HSE06 on r2SCAN geometries gives an O atom (bonded to 3 Zn; to 4 Zn without the defect; 2.97 Å from the defect) at an O vacancy holding one H (charge +1; as H on metal; the missing O was bonded to 5 Zn; nearest metals Zn at 1.9 Å, Zn at 2.3 Å, Zn at 2.3 Å, Zn at 2.4 Å and Zn at 2.7 Å) in amorphous Ga-Zn oxide (Ga:Zn = 1:5) (remark: such values missed their lab check; a learned potential made the glass; the sign means little, as η is near 1) a ¹⁷O QCC (C_Q) of 4.21 MHz.

LAK on r2SCAN geometries predicts that an O atom (bonded to 4 In; to 3 In without the defect; 3.28 Å from the defect) at an O vacancy (charge +2; the missing O was bonded to 2 In and 1 Ga; nearest metals Ga at 2.2 Å, In at 2.5 Å, Ga at 2.5 Å, In at 2.9 Å and In at 3.5 Å) in amorphous ternary oxide containing indium and gallium in a mole ratio of 1 to 2 (remark: such values missed their lab check; a learned potential made the glass) has a ¹⁷O QCC (C_Q) of -3.10 MHz.

LAK on r2SCAN geometries predicts that an O atom (bonded to 1 In and 2 Ga; 3.03 Å from the defect) at interstitial H (charge -1; as a hydroxyl; nearest metals In at 2.5 Å, In at 2.6 Å, In at 2.6 Å, Ga at 2.7 Å and Zn at 3.0 Å) in non-crystalline In–Ga–Zn oxide with [In]:[Ga]:[Zn] = 5:1:3 (remark: such values missed their lab check; a learned potential made the glass; it may ionize in a larger cell; metals trap two of the electrons, and in HSE06 such forms are almost never as stable as charge +1) has a ¹⁷O QCC (C_Q) of 4.71 MHz.

r²SCAN gives an O atom (bonded to 3 Ga at 1.87 to 2.15 Å) in amorphous ternary oxide containing indium and gallium in a mole ratio of 1 to 5 (no defects, quench #7) (remark: such values missed their lab check; a learned potential made the glass) a ¹⁷O QCC (C_Q) of 3.10 MHz and a quadrupolar asymmetry parameter ηQ of 0.72.

r²SCAN gives an O atom (bonded to 2 Ga and 1 Zn; 3.32 Å from the defect) at an O vacancy (charge +2; the missing O was bonded to 1 In, 1 Ga and 1 Zn; nearest metals Ga at 2.4 Å, Zn at 2.6 Å, In at 2.6 Å, Ga at 2.8 Å and Ga at 2.9 Å) in non-crystalline In–Ga–Zn oxide with [In]:[Ga]:[Zn] = 1:4:1 (remark: such values missed their lab check; a learned potential made the glass; the sign means little, as η is near 1) a ¹⁷O QCC (C_Q) of -5.48 MHz and a quadrupolar asymmetry parameter ηQ of 0.91.

HSE06 on r2SCAN geometries predicts that an O atom (bonded to 1 In and 3 Zn; 3.34 Å from the defect) at an O vacancy (charge 0; the missing O was bonded to 1 In and 3 Zn; nearest metals In at 1.4 Å, Zn at 1.9 Å, Zn at 2.0 Å, Zn at 2.2 Å and Zn at 3.2 Å) in non-crystalline In–Ga–Zn oxide with [In]:[Ga]:[Zn] = 2:1:3 (remark: such values missed their lab check; a learned potential made the glass; the sign means little, as η is near 1) has a ¹⁷O QCC (C_Q) of -0.95 MHz.

HSE06 on r2SCAN geometries gives an O atom (bonded to 1 In, 2 Ga and 1 Zn; 2.95 Å from the defect) at an O vacancy with one H 2.3 Å away (charge -1; as H on metal; the missing O was bonded to 2 In and 1 Zn; the metals nearest to the vacant site are In at 1.6 Å, In at 1.8 Å, Zn at 2.3 Å, Zn at 2.8 Å and Zn at 3.3 Å) in non-crystalline In–Ga–Zn oxide with [In]:[Ga]:[Zn] = 2:1:2 (remark: such values missed their lab check; a learned potential made the glass; metals trap two of the electrons, and in HSE06 such forms are almost never as stable as charge +1) a ¹⁷O QCC (C_Q) of -2.27 MHz.

LAK on r2SCAN geometries predicts that an O atom (bonded to 2 In and 2 Zn; 3.19 Å from the defect) at an O vacancy (charge 0; the missing O was bonded to 1 In and 3 Zn; nearest metals Zn at 1.6 Å, Zn at 1.8 Å, Zn at 1.8 Å, In at 2.6 Å and Zn at 3.1 Å) in amorphous ternary oxide containing indium and zinc in a mole ratio of 1 to 3 (remark: such values missed their lab check; a learned potential made the glass) has a ¹⁷O QCC (C_Q) of -1.87 MHz.

HSE06 on r2SCAN geometries predicts that an O atom (bonded to 4 Zn at 1.92 to 2.13 Å) in non-crystalline In–Ga–Zn oxide with [In]:[Ga]:[Zn] = 1:1:4 (no defects, quench #5) (remark: such values missed their lab check; a learned potential made the glass) has a ¹⁷O QCC (C_Q) of 2.31 MHz.

LAK on r2SCAN geometries predicts that an O atom (bonded to 1 In, 1 Ga and 1 Zn; 3.04 Å from the defect) at interstitial H (charge -1; as H on metal; nearest metals Ga at 1.7 Å, Zn at 1.7 Å, Zn at 2.7 Å, Ga at 3.3 Å and Ga at 3.3 Å) in amorphous-phase InGaZnO4 (remark: such values missed their lab check; a learned potential made the glass; usually not the lowest form at this charge; includes a lasting rearrangement of the glass) has a ¹⁷O QCC (C_Q) of 4.69 MHz.

r²SCAN gives an O atom (bonded to 2 In and 2 Zn; 3.31 Å from the defect) at interstitial H (charge -1; as a hydroxyl; nearest metals Zn at 2.5 Å, Zn at 2.5 Å, Zn at 2.7 Å, Ga at 2.8 Å and In at 3.1 Å) in non-crystalline In–Ga–Zn oxide with [In]:[Ga]:[Zn] = 1:1:2 (remark: such values missed their lab check; a learned potential made the glass; it may ionize in a larger cell; metals trap two of the electrons, and in HSE06 such forms are almost never as stable as charge +1; includes a lasting rearrangement of the glass) a ¹⁷O QCC (C_Q) of 3.46 MHz and a quadrupolar asymmetry parameter ηQ of 0.67.

LAK on r2SCAN geometries predicts that an O atom (bonded to 4 In; 3.81 Å from the defect) at an O vacancy (charge 0; the missing O was bonded to 2 In and 1 Ga; nearest metals Ga at 1.6 Å, In at 2.0 Å, In at 2.6 Å, In at 3.1 Å and In at 3.4 Å) in amorphous ternary oxide containing indium and gallium in a mole ratio of 2 to 1 (remark: such values missed their lab check; a learned potential made the glass) has a ¹⁷O QCC (C_Q) of -2.66 MHz.

r²SCAN gives an O atom (bonded to 3 In and 1 Ga at 1.90 to 2.38 Å) in non-crystalline In–Ga–Zn oxide with [In]:[Ga]:[Zn] = 2:3:1 (no defects, quench #5) (remark: such values missed their lab check; a learned potential made the glass) a ¹⁷O QCC (C_Q) of -2.68 MHz and a quadrupolar asymmetry parameter ηQ of 0.84.

r²SCAN gives an O atom (bonded to 2 In and 2 Ga; 2.61 Å from the defect) at an O vacancy (charge 0; the missing O was bonded to 3 In and 1 Ga; nearest metals In at 1.6 Å, In at 2.0 Å, Ga at 2.4 Å, In at 2.4 Å and In at 3.7 Å) in amorphous In-Ga oxide (In:Ga = 1:1) (remark: such values missed their lab check; a learned potential made the glass) a ¹⁷O QCC (C_Q) of -3.79 MHz and a quadrupolar asymmetry parameter ηQ of 0.29.

HSE06 on r2SCAN geometries predicts that an O atom (bonded to 3 In; 3.32 Å from the defect) at interstitial H (charge +1; as a hydroxyl; nearest metals In at 2.6 Å, In at 2.6 Å, In at 2.6 Å, In at 2.8 Å and In at 3.2 Å) in amorphous ternary oxide containing indium and gallium in a mole ratio of 3 to 1 (remark: such values missed their lab check; a learned potential made the glass; includes a lasting rearrangement of the glass) has a ¹⁷O QCC (C_Q) of 6.33 MHz.

HSE06 on r2SCAN geometries predicts that an O atom (bonded to 4 In at 2.11 to 2.17 Å) in amorphous In-Ga-Zn oxide (In:Ga:Zn = 10:1:1) (defect-free, quenched sample 7) (remark: such values missed their lab check; a learned potential made the glass) has a ¹⁷O QCC (C_Q) of -1.15 MHz.

HSE06 on r2SCAN geometries gives an O atom (bonded to 1 In, 2 Ga and 1 Zn at 1.88 to 2.29 Å) in non-crystalline In–Ga–Zn oxide with [In]:[Ga]:[Zn] = 1:3:2 (no defects, quench #6) (remark: such values missed their lab check; a learned potential made the glass) a ¹⁷O QCC (C_Q) of 2.78 MHz.

LAK on r2SCAN geometries predicts that an O atom (bonded to 4 In; 3.00 Å from the defect) at an O vacancy (charge +2; the missing O was bonded to 4 In; nearest metals In at 2.2 Å, In at 2.4 Å, In at 2.5 Å, In at 2.8 Å and Zn at 3.3 Å) in non-crystalline In–Ga–Zn oxide with [In]:[Ga]:[Zn] = 3:1:1 (remark: such values missed their lab check; a learned potential made the glass; includes a lasting rearrangement of the glass; the sign means little, as η is near 1) has a ¹⁷O QCC (C_Q) of -2.50 MHz.

HSE06 on r2SCAN geometries gives an O atom (bonded to 3 Ga at 1.86 to 2.12 Å) in amorphous ternary oxide containing gallium and zinc in a mole ratio of 5 to 1 (no defects, quench #8) (remark: such values missed their lab check; a learned potential made the glass) a ¹⁷O QCC (C_Q) of 6.15 MHz.

r²SCAN predicts that an O atom (bonded to 3 In and 1 Zn; 3.96 Å from the defect) at interstitial H (charge +1; as a hydroxyl; nearest metals Ga at 2.7 Å, In at 2.7 Å, In at 2.8 Å, In at 2.9 Å and In at 3.0 Å) in amorphous In-Ga-Zn oxide (In:Ga:Zn = 4:1:1) (remark: such values missed their lab check; a learned potential made the glass; includes a lasting rearrangement of the glass) has a ¹⁷O QCC (C_Q) of -3.99 MHz and a quadrupolar asymmetry parameter ηQ of 0.39.

LAK on r2SCAN geometries gives an O atom (bonded to 2 In and 2 Zn; 3.26 Å from the defect) at an O vacancy holding one H (charge -1; as H on metal; the missing O was bonded to 2 In and 2 Zn; nearest metals In at 1.9 Å, Zn at 2.1 Å, Zn at 2.1 Å, In at 2.2 Å and Zn at 3.5 Å) in amorphous ternary oxide containing indium and zinc in a mole ratio of 1 to 2 (remark: such values missed their lab check; a learned potential made the glass; it may ionize in a larger cell; metals trap two of the electrons, and in HSE06 such forms are almost never as stable as charge +1) a ¹⁷O QCC (C_Q) of 2.10 MHz.

HSE06 on r2SCAN geometries predicts that an O atom (bonded to 3 In and 1 Zn; 3.33 Å from the defect) at an O vacancy (charge +2; the missing O was bonded to 4 In; nearest metals In at 2.0 Å, In at 2.5 Å, In at 2.9 Å, In at 3.0 Å and Zn at 3.2 Å) in amorphous ternary oxide containing indium and zinc in a mole ratio of 5 to 1 (remark: such values missed their lab check; a learned potential made the glass; includes a lasting rearrangement of the glass; the sign means little, as η is near 1) has a ¹⁷O QCC (C_Q) of -1.71 MHz.

HSE06 on r2SCAN geometries predicts that an O atom (bonded to 1 In and 3 Zn; 2.85 Å from the defect) at interstitial H (charge -1; as H on metal; nearest metals Zn at 1.6 Å, Zn at 1.7 Å, In at 3.1 Å, In at 3.4 Å and Zn at 3.4 Å) in non-crystalline In–Ga–Zn oxide with [In]:[Ga]:[Zn] = 5:1:6 (remark: such values missed their lab check; a learned potential made the glass; usually not the lowest form at this charge; includes a lasting rearrangement of the glass) has a ¹⁷O QCC (C_Q) of -2.60 MHz.

HSE06 on r2SCAN geometries predicts that an O atom (bonded to 1 In and 3 Zn; 3.59 Å from the defect) at two interstitial H from a split H2 (charge 0; as one H on metal and a hydroxyl; the metals nearest to either H are Zn at 1.7 Å, Zn at 1.7 Å, Zn at 2.3 Å, Zn at 2.4 Å and Zn at 2.6 Å) in amorphous In-Zn oxide (In:Zn = 1:5) (remark: such values missed their lab check; a learned potential made the glass) has a ¹⁷O QCC (C_Q) of 2.13 MHz.